Calculated properties

[r²SCAN] a-In–Ga–Zn–O with cation ratio In:Ga:Zn = 1:3:2, O atom (bonded to 2 Ga and 1 Zn; 2.43 Å from the defect) at an O vacancy holding one H (charge -1; as H on metal; the missing O was bonded to 2 In, 1 Ga and 1 Zn; nearest metals In at 2.0 Å, In at 2.2 Å, Ga at 2.2 Å, Zn at 2.3 Å and Ga at 3.5 Å) (remark: such values missed their lab check; a learned potential made the glass; metals trap two of the electrons, and in HSE06 such forms are almost never as stable as charge +1): C_Q (e²qQ/h) of ¹⁷O = 5.05 MHz, asymmetry ηQ of the quadrupole coupling tensor = 0.52
[GGA-PBEsol] α-cristobalite SiO2(101) with 4.9 single silanols per nm², band of the symmetric Hf-O stretch of O bonded to two Hf (mixed with the skeletal bend at Hf bonded to three Cl and two O; one mode per cell) at the reacting site after the step Hf-O-H* + HfCl4 → Hf-O-HfCl3* + HCl (earlier: HfCl4 binds at O-H and loses Cl as HCl, then H2O replaces the grafted group's Cl with OH, releasing HCl (three times)), 1.6 nm² cell (remark: the product may have lower forms): mean length of the bonds involved in the stretch = 1.954 Å
[harmonic transition-state theory on optB88-vdW//rev-vdW-DF2] AlH(Me-amd)* → AlH* + Me-amd* on IrAl(110) (Al/Ir termination), Me-amd: N,N'-dimethylacetamidinate (remark: the same calculation in rev-vdW-DF2 missed its lab check on barriers; a bond is so stretched that an adsorbate may be little more than its pieces): log10 of the forward rate coefficient in s⁻¹ at 200 °C = -3.0, log10 of the forward rate coefficient in s⁻¹ at 300 °C = -0.8, log10 of the forward rate coefficient in s⁻¹ at 400 °C = 0.7
[transition-state theory on optB88-vdW//r²SCAN+rVV10] clean (100) surface of TiN, reaction SiPh(OMe)3 → SiPh(OMe)2* + OMe* (SiPh(OMe)3 = trimethoxy(phenyl)silane), A = 1.16 nm², P = 10 Pa (remark: r2SCAN+rVV10 missed its lab check on sticking probabilities; crowded by its periodic images): decadic logarithm of the rate coefficient in s⁻¹ for reaction out of the adsorbed state at 250 °C = 5.1
[transition-state theory on optB88-vdW//r²SCAN+rVV10] CoSi₂(111) (bare, Si-Co-Si termination), MoO2Cl2 adsorbed, 1.10 nm² periodic slab model (remark: not checked against measurements; the adsorbed molecule has a nearly broken bond): Ea(molecular desorption, 250 °C) in the Arrhenius rate law = 2.58 eV, base-10 logarithm of the rate constant for desorption of the intact molecule in s⁻¹ at 150 °C = -11.9, base-10 logarithm of the rate constant for desorption of the intact molecule in s⁻¹ at 250 °C = -6.0, base-10 logarithm of the rate constant for desorption of the intact molecule in s⁻¹ at 350 °C = -2.0, base-10 logarithm of the rate constant for desorption of the intact molecule in s⁻¹ at 450 °C = 0.9
[PBE0-D3(BJ)//ωB97X-D3(BJ)] gas-phase ion-pair formation e⁻ + AlCl(SMe) → Al(SMe)⁺ + Cl⁻ + e⁻ (remark: not checked against measurements): thermodynamic threshold (T = 0 K) = 8.03 eV
[ωB97X-D3(BJ)] gaseous Ta(NEt2)3⁻, doublet, anion of: tris(diethylamido)tantalum (remark: more diffuse functions might bind the anion more; the ion is at best metastable): zero-point vibrational energy (ZPVE) = 11.262 eV
[DLPNO-CCSD(T)/CBS//B3LYP-D4 plus ωB97M-V/SMD solvation] the aqueous cleavage of the Si-Si bond of Si(SiH3)(OH)2-SiH3 (a cluster model of silicon) by NH3, 3 further explicit waters, etchant at 1 mol/L, associative path (remark: this method missed its lab check): Gibbs free energy barrier at 25 °C (largest rise from the reactants or any preceding minimum) = 101.3 kJ/mol, base-10 logarithm of the per-bond Eyring rate in s⁻¹ at 25 °C and an etchant concentration of 1 mol L⁻¹ = -5.0
[HISS] baddeleyite-type HfO₂, N-on-O substitution (N_O), 3-coordinate O site, mean O–Hf bond length 2.08 Å, spin-only moments 0 μB (charge +3) and 1 μB (charge +2), charge +3 in a higher-lying local minimum (remark: one charge is never the lowest (negative U); a lower electronic state was found; the host itself traps this carrier about as well; this method missed its lab check): trap level Et − Ev (2+/3+) = 0.77 eV, trap depth Ec − Et (2+/3+) = 5.81 eV
[transition-state theory on PBE0-D3(BJ)] the gas-phase reaction P(iBu)3 → PH(iBu)2 + Me2C=CH2 (remark: not checked against measurements): base-10 logarithm of the high-pressure limiting rate constant (in s⁻¹) at 200 °C = -18.8, base-10 logarithm of the high-pressure limiting rate constant (in s⁻¹) at 300 °C = -13.1, base-10 logarithm of the high-pressure limiting rate constant (in s⁻¹) at 400 °C = -9.1
[rev-vdW-DF2] Al(CH₃)F* → Al(CH₃)* + F* on Al/Co-terminated CoAl(110) (remark: this method missed its lab check): ETS − EIS, with the adsorbed reactant as initial state = 0.60 eV
[r²SCAN+rVV10] freestanding Al₂O₃ thin film with (001) surfaces and 5 cation layers derived from the bulk θ structure (C2/m), bare slab, Miller indices for a 11.8 × 2.9 × 5.6 Å cell (remark: not checked against measurements): surface energy σ (mean of both faces) = 2.34 J m-2, energy relative to the bulk α (corundum, R-3c) phase = 576.5 meV per cation, energy of the crystal that it was cut from relative to the bulk α (corundum, R-3c) phase = 76.9 meV per cation, absolute vacuum-level difference between the two surfaces = 0.34 eV